Computed values

According to r²SCAN+U shifted to the HSE06 gap, Ba1 Co1 O8 S2 in P-1 has a zero-frequency electronic refractive index of 1.64, a high-frequency relative permittivity of 2.70, a refractive index n (λ = 589 nm) of 1.66, a Δn(λ → ∞) of 0.032, a refractive-index anisotropy at 589 nm of 0.033 and a constringence of 68.

At the r²SCAN+rVV10 shifted to the HSE06 gap level, C6H14F2MoN2O4 in C2/c shows a zero-frequency electronic refractive index of 1.67, a high-frequency relative permittivity of 2.80, a refractive index n (λ = 589 nm) of 1.70, a Δn(λ → ∞) of 0.211, a refractive-index anisotropy at 589 nm of 0.234 and a constringence of 32.

At the r²SCAN+U shifted to the HSE06 gap level, Mn3 O6 Ti1 in P1 shows a zero-frequency electronic refractive index of 2.58, a high-frequency relative permittivity of 6.64, a refractive index n (λ = 589 nm) of 2.86, a Δn(λ → ∞) of 0.199, a refractive-index anisotropy at 589 nm of 0.464 and an E_onset (direct absorption, α = 1/μm) of 1.58 eV.

At the r²SCAN+U+rVV10 shifted to the HSE06 gap level, Na2CaMnBr6 in R3 shows a zero-frequency electronic refractive index of 1.79, a high-frequency relative permittivity of 3.19, a refractive index n (λ = 589 nm) of 1.82, a Δn(λ → ∞) of 0.001, a refractive-index anisotropy at 589 nm of 0.000 and a constringence of 32.

According to r²SCAN+rVV10 shifted to the HSE06 gap, Ca4PCl5 in C2/m has a zero-frequency electronic refractive index of 1.89, a high-frequency relative permittivity of 3.59, a refractive index n (λ = 589 nm) of 1.98, a Δn(λ → ∞) of 0.045, a refractive-index anisotropy at 589 nm of 0.082 and a constringence of 12.

According to r²SCAN shifted to the HSE06 gap, O4 Tb1 Y1 in Cm has a zero-frequency electronic refractive index of 1.92, a high-frequency relative permittivity of 3.69, a refractive index n (λ = 589 nm) of 1.95, a Δn(λ → ∞) of 0.137, a refractive-index anisotropy at 589 nm of 0.147 and a constringence of 48.

According to r²SCAN shifted to the HSE06 gap, Cd2 Ga1 Li1 O4 in I-4 has a zero-frequency electronic refractive index of 1.94, a high-frequency relative permittivity of 3.77, a refractive index n (λ = 589 nm) of 2.05, a Δn(λ → ∞) of 0.020, a refractive-index anisotropy at 589 nm of 0.012 and an E_onset (direct absorption, α = 1/μm) of 2.58 eV.

At the r²SCAN+rVV10 shifted to the HSE06 gap level, Ba2ScPaS6 in P21/c shows a zero-frequency electronic refractive index of 2.47, a high-frequency relative permittivity of 6.10, a refractive index n (λ = 589 nm) of 2.66, a Δn(λ → ∞) of 0.008, a refractive-index anisotropy at 589 nm of 0.011 and a constringence of 8.8.

According to r²SCAN+U+rVV10 shifted to the HSE06 gap, I4 Sn1 V1 in C2/m has a zero-frequency electronic refractive index of 2.42, a high-frequency relative permittivity of 5.86, a refractive index n (λ = 589 nm) of 2.62, a Δn(λ → ∞) of 0.164, a refractive-index anisotropy at 589 nm of 0.215 and an E_onset (direct absorption, α = 1/μm) of 2.70 eV.

At the r²SCAN shifted to the HSE06 gap level, Ag3 As2 Mg1 O8 in P1 shows a zero-frequency electronic refractive index of 2.16, a high-frequency relative permittivity of 4.65, a refractive index n (λ = 589 nm) of 1.63, a Δn(λ → ∞) of 0.227, a refractive-index anisotropy at 589 nm of 0.711 and an E_onset (direct absorption, α = 1/μm) of 1.32 eV.

According to r²SCAN+rVV10 shifted to the HSE06 gap, Ag2 Cl6 Rb2 Sn1 in C2/m has a zero-frequency electronic refractive index of 1.89, a high-frequency relative permittivity of 3.59, a refractive index n (λ = 589 nm) of 1.97, a Δn(λ → ∞) of 0.094, a refractive-index anisotropy at 589 nm of 0.118 and a constringence of 13.

According to r²SCAN shifted to the HSE06 gap, Li2 Nb1 Se4 Ta1 in P-6m2 has a zero-frequency electronic refractive index of 3.45, a high-frequency relative permittivity of 11.9, a refractive index n (λ = 589 nm) of 4.46, a Δn(λ → ∞) of 0.728, a refractive-index anisotropy at 589 nm of 1.504 and an E_onset (direct absorption, α = 1/μm) of 1.68 eV.

At the r²SCAN+rVV10 shifted to the HSE06 gap level, C17H14O7 in P-1 shows a zero-frequency electronic refractive index of 1.90, a high-frequency relative permittivity of 3.62, a refractive index n (λ = 589 nm) of 2.07, a Δn(λ → ∞) of 0.684, a refractive-index anisotropy at 589 nm of 1.006 and an E_onset (direct absorption, α = 1/μm) of 2.72 eV.

At the r²SCAN shifted to the HSE06 gap level, O8 Rb1 Se2 Y1 in P-3 shows a zero-frequency electronic refractive index of 1.62, a high-frequency relative permittivity of 2.62, a refractive index n (λ = 589 nm) of 1.63, a Δn(λ → ∞) of 0.025, a refractive-index anisotropy at 589 nm of 0.026 and a constringence of 55.

According to r²SCAN+U shifted to the HSE06 gap, V(PO4)Cl in C2/c has a zero-frequency electronic refractive index of 2.06, a high-frequency relative permittivity of 4.24, a refractive index n (λ = 589 nm) of 2.18, a Δn(λ → ∞) of 0.244, a refractive-index anisotropy at 589 nm of 0.294 and an E_onset (direct absorption, α = 1/μm) of 2.74 eV.

At the r²SCAN shifted to the HSE06 gap level, AgPu2O8 in C2/m shows a zero-frequency electronic refractive index of 2.56, a high-frequency relative permittivity of 6.57, a refractive index n (λ = 589 nm) of 2.60, a Δn(λ → ∞) of 0.636, a refractive-index anisotropy at 589 nm of 1.367 and an E_onset (direct absorption, α = 1/μm) of 1.76 eV.